r2SCAN with spin–orbit coupling gives VFeNi14 in P4/mmm an orbital moments (spins along c, V) of -0.020 μB, an orbital moments (spins along c, Fe) of 0.053 μB and an orbital moments (spins along a, Fe) of 0.050 μB.
r2SCAN with spin–orbit coupling gives MnNi2Ge3 in Cmmm a magnetic anisotropy constant of 0.042 MJ/m³ and a magnetic anisotropy energy of 0.023 meV per magnetic atom.
r2SCAN meta-GGA predicts that FePd2Au2 in I4/mmm has a field gradient Vzz (Au) of 0.95 ×10²¹ V/m², a field gradient's asymmetry (Au) of 0.00, a quadrupole coupling size (Au) of 12.6 MHz and a highest NQR line (Au) of 6.28 MHz.
r2SCAN meta-GGA predicts that Mn2Al in I4/mmm (remark: With all its spins parallel, the crystal lies 41 meV per spin above this order in r2SCAN, which is far less than in the model. So its spins don't follow the model, and none of these values can be relied on) has a Curie Weiss temperature of -2110 K.
r2SCAN meta-GGA gives Ca4(CN2)N2 in Pnma (T = 300 K) a median lifetime (heat carriers along the best direction) of 2.0 ps.
r2SCAN with spin–orbit coupling gives Hf6MnSe2 in P-62m an orbital moments (spins along c, Mn) of -0.005 μB and an orbital moments (spins along a, Mn) of -0.024 μB.
r2SCAN meta-GGA predicts that Zr3Au2Al in Fd-3m has a colour CIELAB (a*) of 2.
r2SCAN with HSE06 band edges predicts that interstitial Ba in BaHfN2 in P4/nmm (in the growth that favours it most) (remark: further charges may be stable) has a formation energy with Fermi level in mid gap of 2.19 eV.
r2SCAN meta-GGA predicts that SrTc2O8 in R-3 (T = 300 K) has a median lifetime (heat carriers) of 3.7 ps.
r2SCAN with HSE06 band edges gives a tungsten-on-zinc antisite (W(Zn)) in wurtzite-derived Zn3WN4 (Wyckoff position 4b (0.25, 0.33, 0.5), chemical potentials fixed by the host's decomposition products) a formation energy with Fermi level at valence band top (charge +4) of -4.00 eV, a formation energy with Fermi level at valence band top (charge +3) of -2.82 eV, a formation energy with Fermi level at valence band top (charge +2) of -1.14 eV and a formation energy with Fermi level at valence band top (charge +1) of 1.13 eV.
r2SCAN meta-GGA gives CaMgPt2 in Pmmm a field gradient Vzz (Pt) of -15.5 ×10²¹ V/m² and a field gradient's asymmetry (Pt) of 0.15.
r2SCAN with spin–orbit coupling gives Ta3CrB8 in P6/mmm an orbital moments (spins along c, Cr) of 0.022 μB and an orbital moments (spins along a, Cr) of -0.008 μB.
r2SCAN with spin–orbit coupling gives FeCo2AuN in P4/mmm a magnetic anisotropy constant of 1.87 MJ/m³, a magnetic anisotropy energy of 0.22 meV per magnetic atom, a magnetic anisotropy field of 3.8 T, a magnetic hardness parameter of 1.24 and a bound on the energy product of 306 kJ/m³.
r2SCAN with spin–orbit coupling predicts that YFeSi in P-62m has an orbital moments (spins along [120], Fe) of 0.061 μB and an orbital moments (spins along c, Fe) of 0.055 μB.
r2SCAN+rVV10 gives a Pd2Ge (10-10) [P-62m]/ZnO (10-10) [P63mc] stack (remark: this method failed a lab check: work of separation) a work of separation of 1.43 J/m².
r2SCAN meta-GGA gives Y7Au2S2 in Imm2 a field gradient Vzz (Au) of -20.2 ×10²¹ V/m², a field gradient's asymmetry (Au) of 0.84, a quadrupole coupling size (Au) of 267 MHz and a highest NQR line (Au) of 148 MHz.
r2SCAN meta-GGA predicts that LaPd5Au2 in I4/mmm has a field gradient Vzz (Au) of -0.37 ×10²¹ V/m² and a field gradient's asymmetry (Au) of 0.00.
HSE06 hybrid DFT predicts that a germanium dopant on an arsenic site (Ge(As)) in icosahedral boron arsenide (B6As) has a transition level above valence band (0/-1) of 0.62 eV and a transition level below conduction band (0/-1) of 2.79 eV.
r2SCAN+rVV10 predicts that K3CeU3S8 in R-3m has a mean Bader basin volume (K) of 21.7 Å³, a mean Bader basin volume (Ce) of 20.1 Å³, a mean Bader basin volume (U) of 21.1 Å³ and a mean Bader basin volume (S) of 34.1 Å³.
r2SCAN meta-GGA gives SrAuScSe3 in C2/m a quadrupole coupling size (Au) of 148 MHz and a highest NQR line (Au) of 75.0 MHz.
r2SCAN+rVV10 predicts that CsAuBr4 in P21/c has a field gradient Vzz (Au) of 4.70 ×10²¹ V/m² and a field gradient's asymmetry (Au) of 0.52.
DD-RSH-CAM gives the magnesium interstitial (Mg(i)) in anatase titania (remark: further charges may be stable) a lower bound on the Huang Rhys factor (hole capture at charge +1) of 11.4 and a classical barrier to nonradiative capture (hole capture at charge +1) of 2.48 eV.
r2SCAN+rVV10 with HSE06 band edges gives the AlInAs2 (100) [P-4m2] [zincblende (110)]/SnS (100) [Pnma] heterojunction (remark: this method missed its lab check) a valence offset (film less substrate) of 0.26 eV and a conduction offset (film less substrate) of 0.52 eV.
r2SCAN+rVV10 predicts that wurtz-stannite AgCd2GaSe4 in Pmn21 has a rms displacement along one axis at 298 K (Ag) of 0.187 Å, a rms displacement along one axis at 298 K (Cd) of 0.149 Å, a rms displacement along one axis at 298 K (Ga) of 0.118 Å and a rms displacement along one axis at 298 K (Se) of 0.129 Å.